formula & symmetry & system & functional & remark & result \\
\hline
orthorhombic Pt$_3$Au$_5$ & Cmmm, No. 65 & - & EAM (force field) & doubtful: it relaxed to a cell whose proportions differ from the given one's by over 8% & atomic volume 16 Å^3/atom \\
monoclinic Ge$_2$Sb$_2$Se$_5$ & Cm, No. 8 & +1.5% uniaxial strain parallel to [100] & LDA & doubtful: the gap is so narrow that the bands may be crossed or inverted & calculated E$_g$ 0.1 eV \\
Li2O & Pnma & +1.5% biaxial strain in the (100) plane & GLLB-SC & - & hole eff. mass (directional harmonic avg.) 1.968 m₀ \\
LiScPdGe & P-43m & -1% biaxial strain in the (111) plane & PBEsol & - & calculated E$_g$ 0.0 eV \\